First-principles data

1. RuRh₈ in I4/mmm: PBEsol incompressibility 301 GPa
2. CaAuBiSe3 in P21/m, (010) surface, 6.0 Å film: PET-OMAD-S (machine-learned potential) surface formation energy 0.50 J m-2
3. ScZrN in P3m1, O-for-N substitution, site fraction 1/9: r2SCAN density of states within about 0.4 eV of the Fermi energy 0.706 states/eV per atom
4. Co₅Ni (101̄0) in P6̄2m, film 3.7 angstroms in thickness: PBEsol+DMFT calculated energy band gap 0.00 eV
5. Ti₂VGe₂ in P4/mbm, neutral Ti antisite on the Ge site, supercell of 30 atoms: HISS density of states within about 0.4 eV of the Fermi energy 0.426 states/eV per atom
6. ordered Cd₀.₁₂₅Hg₀.₈₇₅Te in Cm, Se-for-Te substitution (site 3 of 8), site fraction 1/24: BEEF-vdW (remark: doubtful: it includes the strain energy of another functional's geometry) ΔE_sub -0.04 eV
7. Sc₂RuAl₃ (101̄0) in P6₃/mmc, film 9.1 angstroms in thickness: PBEsol surface formation energy 1.54 J m-2
8. SrCu2O2 in I41/amd, Pt substituting for Cu, 1 in 12: r2SCAN unit-cell parameter a 5.484 angstrom, c-axis lattice parameter 9.782 angstrom, average distance from the impurity site to the 2 nearest atoms 2.051 angstrom, relative change in mean atomic volume 0.775 %
9. Ba₂BiI (112̄0) in R3̄m, film 12.6 angstroms in thickness: r2SCAN average nearest-neighbour interatomic distance 3.476 angstrom, film thickness t from the outermost nuclear positions 10.40 angstrom, shortest interatomic distance d_min 3.389 angstrom
10. Cs₂LaAgI₆ (101̄0) in P3̄m1, film 7.2 angstroms in thickness: HSE06 calculated energy band gap 3.64 eV
11. Hf₄InC₂Sb (112̄0) in P6̄m2, film 5.0 angstroms in thickness: r2SCAN+SOC density of states within about 0.2 eV of the Fermi energy 0.497 states/eV per atom
12. PdNi₂B (001) in Cmcm, film 13.3 angstroms in thickness: EV93 density of states within about 0.2 eV of the Fermi energy 0.643 states/eV per atom
13. KH₃Cu₂P₂O₈F₂ in C2/m, neutral vacant O site (site 3 of 3), relative to the pure elements, supercell of 36 atoms: PBEsol E_f 3.61 eV
14. Sr₂Pd₂Si₃Ge₃ in C2: LDA (remark: doubtful: it includes the strain energy of another functional's geometry) mixing enthalpy with respect to I4mm SrPdSi₃ and I4mm SrPdGe₃ 6.936 meV/atom
15. stannite Cu2HgGeS4 in I-42m, Se substituting for Ge, 1 in 5: r2SCAN+rVV10 (remark: doubtful: it includes the strain energy of another functional's geometry) ΔE_sub 2.78 eV
16. Sb2Te5, neutral Te vacancy (3-fold site) in a sheet, 35-atom cell, Sb-rich: r2SCAN (remark: doubtful: it includes the strain energy of another functional's geometry) E_f 0.89 eV
17. LiVSi2O6 in C2/c: HSE06 calculated energy band gap 3.13 eV
18. CaAgAsO₄ (100) in I4̄, film 13.9 angstroms in thickness: r2SCAN calculated minimum vertical band gap 1.990 eV
19. Au4SiGeO6 in P1: MACE-MPA-0 (machine-learned potential) (remark: doubtful: it relaxed to a cell whose proportions differ from the given one's by over 8%) polycrystalline shear modulus in the Voigt-Reuss-Hill approximation 17.14 GPa, Young's modulus (Voigt–Reuss–Hill average) 47.04 GPa, highest zone-center phonon frequency of the computed cell 939.9 1/cm, mixing enthalpy with respect to Cc Au₂GeO₃ and Cc Au₂SiO₃ 3.284 meV/atom, VRH Poisson's ratio 0.372, polycrystalline longitudinal sound velocity 3.115 km/s
20. TiTa₂Nb₂ (100) in C2/m, film 13.4 angstroms in thickness: SG4 (remark: doubtful: it includes the strain energy of another functional's geometry) surface formation energy 2.95 J m-2
21. Sn₂Si₃C₂Ge₃ in I4̄m2: PBEsol minimum optical phonon frequency ω_min at the Γ point (imaginary modes negative) 52.15 1/cm
22. Zr₅FePt₂ (010) in Pbam, film 10.3 angstroms in thickness: r2SCAN+rVV10 electron work function 3.61 eV
23. La₃Y₅S₈ in R3̄m, neutral vacant La site, relative to the pure elements, supercell of 32 atoms: r2SCAN E_f 1.60 eV
24. MoGa₅ in C2/c, Zn-for-Ga substitution (10-fold site), site fraction 1/30: r2SCAN unit-cell parameter a 8.772 angstrom, unit cell dimension b 5.069 angstrom, c-axis lattice parameter 8.971 angstrom, average distance from the impurity site to the 10 nearest atoms 2.720 angstrom, relative change in mean atomic volume -0.515 %
25. MgMo₂Si₂ in P4/mbm, neutral vacant Mo site, supercell of 30 atoms: r2SCAN density of states within about 0.4 eV of the Fermi energy 0.287 states/eV per atom
26. K₂TlCl₃ in Immm: GW (G0W0 from r2SCAN) calculated widest DOS gap near the Fermi level EF 6.225 eV, calculated E_gap (HOMO-LUMO) 6.225 eV
27. CrPt₆Au in P4/mmm, Ga-for-Pt substitution (next to 4 Au and 8 Pt), site fraction 1/24: r2SCAN+rVV10 ΔE_sub -1.10 eV
28. La₂AsSe (001) in I4₁/amd, film 6.1 angstroms in thickness: MS1 density of states within about 0.2 eV of the Fermi energy 0.483 states/eV per atom
29. La₂Pd₃NiGa₂ in P3m1, neutral Ga antisite on the Pd site (site 1 of 3), relative to the pure elements, supercell of 32 atoms: r2SCAN+rVV10 E_f 0.74 eV
30. CaH₄O₂BrCl in Cm: WC me* 0.46 m_0
31. TaWS₃Se in Cm, Sb-for-Ta substitution, doped with 16.7% antimony: rVV10 density of states within about 0.4 eV of the Fermi energy 0.365 states/eV per atom
32. Ru2PtAl3 in Cmmm, Ni substituting for Al (14-fold site), 1 in 12: GAM density of states within about 0.4 eV of the Fermi energy 0.483 states/eV per atom